{"formula": "Cu3Au-type Pt3Zn", "case": "constrained to the Pt3Ag lattice", "xc": "PET-OMAD-S (machine-learned potential)", "remark": "without LO-TO splitting", "highest Γ-point phonon frequency [cm^-1]": 171}